DFT results

1. EtCOOH adsorbed on hydroxylated monoclinic HfO2(-111), with 2.3 terminal OH and 2.3 bridging OH per nm², coverage 0.76 per nm², intact: RPBE-D3//r2SCAN+rVV10 (remark: not checked against measurements; at best metastable, as a reacted form is lower in r2SCAN+rVV10) adsorption energy (negative if bound) -1.32 eV
2. SiCl3 on α-cristobalite SiO2(101) with 4.9 single silanols per nm², molecular adsorption, coverage 0.61 nm⁻²: r2SCAN+rVV10 (remark: this method missed its lab check) adsorption energy (negative if bound) -0.48 eV
3. SiCl4* on bixbyite In2O3(111) fluorinated with 3.4 bridging F per nm², molecular adsorption, coverage 0.56 nm⁻²: HSE06-D3//r2SCAN+rVV10 (remark: not checked against measurements; at best metastable, as a reacted form is lower in r2SCAN+rVV10; a bond of the surface opens) adsorption energy (negative if bound) -1.17 eV
4. BH3 adsorbed on Mo(110) precovered with 8.0 O per nm², 1.12 nm² cell: rev-vdW-DF2 (remark: this method missed its lab check on clean surfaces; the layer rearranges into a higher form than its reference, and a lower one may exist) adsorption energy E_ads (negative = bound) -2.06 eV, adsorption energy penalty vs. the clean surface (positive = weaker binding) 0.91 eV
5. Si2H6 adsorbed on H-terminated Si(100)-(2×1) with one H per dimer atom, molecular adsorption, coverage 0.85 nm⁻²: rev-vdW-DF2//r2SCAN+rVV10 (remark: not checked against measurements) adsorption energy (negative if bound) -0.36 eV
6. MoCl5 on 1 ML OH-capped 4H-SiC(0001) (one OH atop each top Si), molecular adsorption, coverage 1.02 nm⁻²: rev-vdW-DF2//r2SCAN+rVV10 (remark: not checked against measurements; the gap nearly closes, so it's sensitive to the cell and method; an idealized termination) adsorption energy (negative if bound) -0.39 eV
7. WCl5 on a clean germanium (100) surface, p(2×2) reconstruction with asymmetric (buckled) dimers, molecular adsorption, coverage 0.78 nm⁻²: r2SCAN+rVV10 (remark: this method missed its lab check; the gap nearly closes, so it's sensitive to the cell and method) adsorption energy (negative if bound) -2.23 eV
8. EtSH adsorbed on bare Si0.5Ge0.5(100), with buckled dimers (p(2×2)), molecular adsorption, coverage 0.82 nm⁻²: r2SCAN+rVV10 (remark: this method missed its lab check; one random arrangement of the alloy) adsorption energy (negative if bound) -1.41 eV
9. Si2Cl6 adsorbed on Si-terminated NiSi2(111): optB88-vdW//rev-vdW-DF2 (remark: the same calculation in rev-vdW-DF2 missed its lab check) adsorption energy E_ads (negative = bound) -0.65 eV, reaction energy to form it from the gases HCl, SiH4 and H2 -5.57 eV
10. Ni(acac)2 adsorbed on Al/Ni-terminated NiAl(110) precovered with 1.8 acac per nm², 1.64 nm² cell, acac: acetylacetonate: rev-vdW-DF2 (remark: this method missed its lab check on clean surfaces) adsorption energy E_ads (negative = bound) -1.62 eV, adsorption energy penalty vs. the clean surface (positive = weaker binding) 0.15 eV
11. adsorbed ZrCl4 on a bare β-Si3N4 (0001) surface, molecular adsorption, coverage 0.67 nm⁻²: ωB97M-V//r2SCAN+rVV10 (remark: not checked against measurements; the surface is metastable, as it has a lower form) adsorption energy (negative if bound) -6.20 eV
12. Mo(C6H6)2 adsorbed on Ru(0001), with a full layer of H in fcc hollows, coverage 0.99 per nm², intact: rev-vdW-DF2 (remark: not checked against measurements) adsorption energy (negative if bound) -0.98 eV